DFT results

1. amorphous oxide with a metal composition of In:Ga:Zn = 3:2:1, O atom (bonded to 1 In and 2 Zn at 1.93 to 2.06 Å), defect-free, quenched sample 4: r2SCAN with semicore states (remark: such values missed their lab check; a learned potential made the glass) oxygen-17 quadrupolar coupling C_Q 3.59 MHz
2. wurtzite gallium mononitride in P63mc, No. 186, substitutional lithium on the gallium site paired with substitutional scandium on the gallium site (Li_Ga–Sc_Ga), charge 0, spin 1, about Cs symmetry, nucleus: Ga with 4 N at 1.89 to 1.97 Å, 3.29 Å from the atom with the most spin, mean of 2 alike: HSE06 (remark: the isotropic part lacks core polarization) ⁶⁹Ga principal hyperfine coupling constant (smallest in magnitude) -7.62 MHz, intermediate-magnitude principal value of the ⁶⁹Ga hyperfine tensor -8.47 MHz, ⁶⁹Ga principal hyperfine coupling constant (largest in magnitude) -8.98 MHz
3. CHOH adsorbed on Ru(0001) precovered with 1.3 cod per nm², 1.59 nm² cell, cod: 1,5-cyclooctadiene: optB88-vdW//rev-vdW-DF2 (remark: the same calculation in rev-vdW-DF2 missed its lab check on clean surfaces; an adsorbed state may be short-lived) formation energy relative to CH4(g), H2O(g) and H2(g) 1.39 eV
4. TaI adsorbate on the aluminum-terminated (110) face of Al3Ta already covered by 17.2 additional aluminum atoms per square nanometer, 1.4 nm² cell: rev-vdW-DF2 (remark: the surface itself rearranges; an adsorbed state may be short-lived) adsorbate net charge from Bader charge analysis -0.86 e, work-function difference between the surface with and without the adsorbate 0.21 eV, highest adsorbate normal-mode frequency (harmonic approximation) 198 cm^-1
5. β-Si3N4(0001) functionalized with 6.0 OH and 6.0 NH per square nanometer, reaction O-H* + WF6 → O-WF5* + HF (first ligand exchange), 1.50 nm² cell: HSE06-D3(BJ)//r2SCAN+rVV10 with a ωB97M-V cluster correction (remark: not checked against measurements) reaction energy after byproduct desorption, relative to the separated reactants -0.20 eV, reaction energy ΔE_r before product desorption, referenced to the separated reactants -0.32 eV, energy cost of releasing the product molecule from the surface into the gas phase 0.12 eV
6. boron at the Σ13 (320)[001] symmetric tilt boundary of face-centered cubic Cu, one solute atom per 0.69 nm²: PBEsol (remark: the same calculation in r2SCAN missed its lab check) energy change on moving the solute from an interstitial site in bulk Cu to the most stable segregation site -1.64 eV
7. alpha-aluminium oxide, nickel at an interstitial site (Ni_i), charge +1, spin 1/2, about Ci symmetry, nucleus: Al with 6 O at 1.83 to 1.99 Å, 3.7 Å from the atom with the most spin, mean of 2 alike: HSE06 (remark: the isotropic part lacks core polarization) aluminum-27 A-tensor principal value closest to zero -0.65 MHz, principal ²⁷Al hyperfine coupling of second-largest magnitude -1.66 MHz, aluminum-27 A-tensor principal value with the largest magnitude -1.73 MHz
8. a shorted capacitor of wurtzite Al0.67Sc0.33N (0001) between Mo(110) electrodes, 8 cation planes thick, ordered alloy with zigzag chains of the rarer cation, bcc Mo strained to fit the film, single domain, with Y in place of all the outermost cations at its top interface: RPBE on r2SCAN+rVV10 geometries (remark: not checked against measurements; an interface reacted; carriers spilled into the film in r2SCAN+rVV10, so barriers and fields reflect a pinned band edge, not the interface) Φ_Bn(P↑) − Φ_Bn(P↓), averaged over both interfaces 0.70 eV